DFT results

Crystal	Symmetry	System	Method	Remark	Result
BiAsTeS2	R3m	-	r2SCAN	-	electronic permittivity 18.75
NaNiCu3As2	R3m	-	r2SCAN	-	spin polarisation of the current, negative for the minority spin 0.0 %; lowest plasma frequency of any direction 1.50 eV; highest plasma frequency of any direction 4.79 eV; resistivity times mean free path 15.6 10⁻¹⁶ Ω m²; resistivity times mean free path, along the best axis 11.1 10⁻¹⁶ Ω m²; resistivity times mean free path, along the worst axis 81.7 10⁻¹⁶ Ω m²
Na3AuO (sodium gold oxide)	Pm-3m	-	a calculation of effective masses (r²SCAN on HSE06's structure, without spin-orbit coupling)	-	hole mass in the lightest direction 1.36 mₑ; hole mass in the heaviest direction 1.36 mₑ; holes' distance to the next band at their edge 0.30 eV; electrons' least distance to the next band, among the states near their edge 3.91 eV; holes' least distance to the next band, among the states near their edge 0.21 eV; mean mass of the heavier carrier in r2SCAN 1.36 mₑ
AgWSbO6	Ima2	-	HSE06	-	computed band gap 3.63 eV
Sr2ZnP2	Pmmn	-	HSE06	-	magnetic moment 0.00 μB/atom
Sr2GeO4	Fddd	-	DD-r²SCANH with spin-orbit coupling	-	computed band gap 6.98 eV
Y2AlGe2 (yttrium aluminum germanide)	Immm	-	r2SCAN	-	magnetic moment 0.00 μB/atom
Nb6CdSb (niobium cadmium antimonide)	Pm-3	-	r2SCAN	-	volume 18.5 Å³/atom
NaPrF4 (sodium praseodymium fluoride)	P3	-	r²SCAN+rVV10	4f moments left out	magnetic moment 0.00 μB/atom
RbAlTe2 (rubidium aluminum telluride)	I4/mcm	carriers: electrons	a thermal average over PBEsol's bands (fitted to HSE06's)	-	electrons' conductivity mass on HSE06's bands 0.372 mₑ
NaSr3Mg4Rh2	Pm	wavelength: 633, thickness: 10	r²SCAN, for the best-conducting or the mean polarisation	-	energy of the lowest plasmon for the best-conducting or the mean polarisation 6.30 eV
Sc(N3)Cl2	P-1	-	r²SCAN+rVV10	-	density 2.34 g/cm³; energy above competing phases 238 meV/atom; cohesive energy 4.69 eV/atom
Ag3TeI	R3	-	HSE06	-	computed least direct gap 1.64 eV
RbAcSiSe4	P2_1/m	-	r²SCAN+rVV10	-	volume 30.7 Å³/atom
Li2PdAg2	R-3m	-	r2SCAN	-	volume 15.4 Å³/atom
CsMgF3 (cesium magnesium fluoride)	Pm-3m	-	r2SCAN	-	electronic permittivity 2.37; lowest optical vibration at Γ 158 cm⁻¹; highest vibration at Γ, with the longitudinal shift 436 cm⁻¹